Computed values

Crystal, Symmetry, Theory, Theoretical band gap including spin-orbit coupling [eV]
monoclinic Al3 Au1 Sc6, P2_1/m, r2SCAN meta-GGA, 0.00